a-InZnO (In:Zn = 1:3), Zn atom (neighbours O at 1.92, 1.97 and 2.27 Å; H at 1.59 Å; nearest metal Zn at 2.56 Å; 1.59 Å from the defect) at interstitial H (charge -1; as H on metal; nearest metals Zn at 1.6 Å, Zn at 1.7 Å, In at 3.0 Å, Zn at 3.0 Å and In at 3.1 Å)
functional: LAK ΔSCF on r2SCAN geometries
remark: not checked against measurements; a learned potential made the glass; the structure isn't a minimum in HSE06; usually not the lowest form at this charge; without the cell's charged background, about 0.2 eV higher per unit of positive charge
core-level Zn 2p binding-energy shift (relative to its element's mean in the defect-free film): 0.28 eV